Calculated properties

[LDA on r2SCAN+rVV10 geometries] polar Pca2_1 Hf0.5Zr0.5O2(001) slab between the Ti faces of two TiN(111) electrodes shorted together, t = 8 cation layers, ordered alloy, B1 TiN strain-matched to the film, abrupt monodomain model, P = 0 for cubic fluorite, 1/2 excess H per outermost cation at the top interface, P pointing from top to bottom (remark: the same calculation in HSE06 missed its lab check; the film became distorted at an interface): electron barrier (interface that the polarization points away from) = 0.84 eV, electron barrier (interface that the polarization points toward) = 0.32 eV, hole barrier (interface that the polarization points away from) = 3.12 eV, hole barrier (interface that the polarization points toward) = 3.64 eV
[PBEsol on r2SCAN+rVV10 geometries] shorted Hf0.5Zr0.5O2-based FeCAP (Pca21 phase, (111) orientation) with Ir(111) electrodes, 6 cation planes thick, ordered alloy, fcc Ir strained to fit the film, abrupt single-domain model, polarization counted from cubic fluorite, with 1 O removed for each outermost cation at its top interface, polarized away from the top interface (remark: the same calculation in HSE06 missed its lab check): electron barrier (interface that the polarization points away from) = 1.39 eV, electron barrier (interface that the polarization points toward) = 1.88 eV, hole barrier (interface that the polarization points away from) = 2.62 eV, hole barrier (interface that the polarization points toward) = 2.13 eV
[RPBE on r2SCAN+rVV10 geometries] wurtzite Al0.67Sc0.33N(0001) thin-film capacitor with its top and bottom W(110) electrodes shorted together, 8 cation planes thick, ordered alloy with zigzag chains of the rarer cation, bcc W strained to fit the film, abrupt single-domain model, with 1 N added for each outermost cation at its top interface, polarized away from the top interface (remark: the same calculation in HSE06 missed its lab check; an electrode reconstructed): electron barrier (interface that the polarization points away from) = 2.15 eV, electron barrier (interface that the polarization points toward) = 1.16 eV, hole barrier (interface that the polarization points away from) = 0.52 eV, hole barrier (interface that the polarization points toward) = 1.51 eV
[RPBE on r2SCAN+rVV10 geometries] polar Pca2_1 ZrO2(001) slab between the Ti faces of two TiN(111) electrodes shorted together, 8 cation planes thick, rock-salt TiN strained to fit the film, abrupt single-domain model, polarization counted from cubic fluorite, with 1/2 O added for each outermost cation at its top interface, polarized away from the top interface (remark: the same calculation in HSE06 missed its lab check; a band edge is near the Fermi level in r2SCAN+rVV10, so carriers may spill into the film; electrons in the film probably pin an interface's barrier): electron barrier (interface that the polarization points away from) = 0.49 eV, electron barrier (interface that the polarization points toward) = 0.20 eV, hole barrier (interface that the polarization points away from) = 3.47 eV, hole barrier (interface that the polarization points toward) = 3.76 eV
[RPBE on r2SCAN+rVV10 geometries] MFM capacitor at 0 V (ferroelectric: Pca21 Hf0.5Zr0.5O2 (001), both electrodes: Si-terminated CoSi2 (001)), 8 cation planes thick, ordered alloy, fluorite-type CoSi2 strained to fit the film, abrupt single-domain model, polarization counted from cubic fluorite, with 1/2 H added for each outermost cation at its top interface, polarized away from the top interface (remark: the same calculation in HSE06 missed its lab check; the electrode is strained by up to 5.1%): electron barrier (interface that the polarization points away from) = 1.21 eV, electron barrier (interface that the polarization points toward) = 1.36 eV, hole barrier (interface that the polarization points away from) = 2.91 eV, hole barrier (interface that the polarization points toward) = 2.76 eV
[PBEsol on r2SCAN+rVV10 geometries] orthorhombic (Pca2_1) Hf0.5Zr0.5O2(001) ferroelectric capacitor with W(110) electrodes at zero bias, 8 cation planes thick, ordered alloy, bcc W strained to fit the film, abrupt single-domain model, polarization relative to cubic fluorite, Ru replacing the metal in the top electrode's first plane, P pointing away from the top interface (remark: the same calculation in HSE06 missed its lab check): electron barrier (interface that the polarization points away from) = 1.68 eV, electron barrier (interface that the polarization points toward) = 1.75 eV, hole barrier (interface that the polarization points away from) = 2.35 eV, hole barrier (interface that the polarization points toward) = 2.28 eV
[r2SCAN+rVV10] a shorted capacitor of monoclinic (P21/c) HfO2 (001) between Pt(110) electrodes, 8 cation planes thick, clamped to the polar phase's lattice, twofold axis a along the polar phase's long axis, fcc Pt strained to fit the film, abrupt single-domain model (remark: the same calculation in HSE06 missed its lab check; the electrode is strained by up to 6.2%; an electrode reconstructed): electron barrier (mean of both interfaces) = 2.25 eV, hole barrier (mean of both interfaces) = 2.38 eV
[LDA on r2SCAN+rVV10 geometries] a shorted capacitor of polar (Pca21) HfO2 (111) between Ru(0001) electrodes, 6 cation planes thick, hcp Ru strained to fit the film, abrupt single-domain model, polarization counted from cubic fluorite, with 1 O added for each outermost cation at its top interface, polarized away from the top interface (remark: the same calculation in HSE06 missed its lab check): electron barrier (interface that the polarization points away from) = 2.50 eV, electron barrier (interface that the polarization points toward) = 1.94 eV, hole barrier (interface that the polarization points away from) = 1.71 eV, hole barrier (interface that the polarization points toward) = 2.27 eV